Computed values

Compound  Symmetry  Case  Functional  Remark  Result  experimental value
Pb3Sn3Si2  P3m1, no. 156  +0.5% isotropic strain within the (0001) plane  r2SCAN  -  D(E) averaged from about 0.2 eV below to about 0.2 eV above E_F 0.184 states/eV per atom; elastic strain energy 0.334 meV atom⁻¹; half-trace of the in-plane stress tensor (compression negative) 0.387 GPa  -
AlGaAs2  P3m1, no. 156  +1% isotropic strain within the (0001) plane  SCAN  -  calculated bandgap energy 0.95 eV  -
rock-salt titanium carbide  Fm-3m, no. 225  -0.75% axial strain in the [001] direction  r2SCAN+rVV10  -  D(E) averaged from about 0.2 eV below to about 0.2 eV above E_F 0.127 states/eV per atom; direction-averaged ω_p 3.819 eV; Drude ħω_p (ab-plane component) 3.828 eV; Drude ħω_p (c-axis component) 3.802 eV; orientation-averaged ρλ product 23.35 10⁻¹⁶ Ω m²; in-plane ρλ product 23.28 10⁻¹⁶ Ω m²  -
AlTiAu2  P4/mmm, no. 123  -  MS1  -  total magnetic moment per atom 0.27 μB per atom  -
Al3InSb2As2  Cm, no. 8  -  LDA  doubtful: it includes the strain energy of another functional's geometry  ΔH_f -0.21 eV/atom  -
In3Ga3As4Bi2  P3m1  -  PBEsol  -  K_0 50 GPa  -
TaMgN2  R-3m, no. 166  -  PET-OMat-S (machine-learned potential)  -  volume 10.6 A^3/atom  -
CaRhNiGe2  I-4m2  on the lattice of CaRhNiSi2  SevenNet-l3i5 (machine-learned potential)  without LO-TO splitting  highest Γ-point phonon frequency 276 cm-1  -
HfPtNiCu  Pmmm  -  LDA  -  D(E) averaged from about 0.2 eV below to about 0.2 eV above E_F 0.745 states/eV per atom; average Fermi velocity 3.068 10⁵ m/s  -
Al2Ga2NP3  C2, no. 5  -  PET-OMAD-S (machine-learned potential)  -  elastic-constant Debye temperature T_D 502.8 K  -
AuAgIr2Lu4C2  I4/mmm, no. 139  applied [100]–[001] shear of +3.38%  HISS  -  calculated bandgap energy 0.00 eV  -
RhKSe2  P-3m1, no. 164  -  PBEsol  -  K_0 59 GPa  -
IrTiGe  P-6m2, no. 187  -0.75% axial strain in the [0001] direction  optB88-vdW  -  volume 15.3 A^3/atom  -
Sn2Ag  I4/mcm, no. 140  cell parameters taken from AgIn2  HSE06  -  calculated bandgap energy 0.00 eV  -
VMo  Pm-3m  1 + 1 superlattice  HSE06  -  D(E) averaged from about 0.4 eV below to about 0.4 eV above E_F 0.677 states/eV per atom  -
CaSrBa2C4O12  Pm, no. 6  -  r2SCAN  -  calculated minimum direct energy gap 5.431 eV  -
cubic calcium zirconate  -  -  r2SCAN  -  lowest zone-centre optic mode frequency (negative when imaginary) -172.4 cm-1; mean clamped-ion dielectric constant 4.228; orientationally averaged refractive index in the long-wavelength limit 2.056; birefringence (n_e − n_o) 0.000  CaZrO3 (orthorhombic perovskite, Pnma): refractive index 2.05 (at 589 nm, least principal value)
AlInLi2Se4  I-4, no. 82  -  r2SCAN  -  mean clamped-ion dielectric constant 4.976; orientationally averaged refractive index in the long-wavelength limit 2.231; birefringence (n_e − n_o) 0.064  -
Mg2Hg2Se3Te  R3m  -2% biaxial strain in the (11-20) plane  MACE-MPA-0 (machine-learned potential)  -  volume 30.2 A^3/atom  -
Ga3Sn  Pm-3m  -  HSE06  -  ΔH_f 0.11 eV/atom  -
Sn3Ag  R-3m, no. 166  -  r2SCAN+D3(BJ)-ATM  -  volume 25.4 A^3/atom  -
Co5MnSb  P4/mmm, no. 123  -  MACE-MPA-0 (machine-learned potential)  without LO-TO splitting  highest Γ-point phonon frequency 211 cm-1  -
ThCdNAs  R-3m  -  PBEsol  doubtful  ε(0) 26.5  -
PbSe2  Pa-3  -  HSE06  -  calculated bandgap energy 0.89 eV  -
HgMgS2  R-3m, no. 166  at a pressure of 2 GPa  vdW-DF-C09  -  volume 22.6 A^3/atom  -
In3Pd2  P-3m1, no. 164  -2.4% (0001) biaxial strain, out-of-plane dimension fixed  HSE06  -  lowest zone-centre optic mode frequency (negative when imaginary) 96.29 cm-1  -
NaAl2S3I  Cm  -2.25% biaxial strain in the (001) plane, other dimensions held  r2SCAN  -  ε(0) 6.4  -
MnInAl  Pmmm  -  LDA  -  total magnetic moment per atom 0.00 μB per atom  -
Cu3Al  R-3m  -  HSE06  doubtful  D(E) averaged from about 0.2 eV below to about 0.2 eV above E_F 0.176 states/eV per atom; average Fermi velocity 10.91 10⁵ m/s  -
WV3Si2  Fmm2, no. 42  -  PBEsol  without LO-TO splitting  highest Γ-point phonon frequency 522 cm-1  -
Sr2Y2LiAgSe6  Amm2  -  MACE-MPA-0 (machine-learned potential)  -  volume 25.8 A^3/atom  -
Al4CoRu2  R-3m, no. 166  -2% axial strain in the [11-20] direction  r2SCAN  without LO-TO splitting  highest Γ-point phonon frequency 368 cm-1  -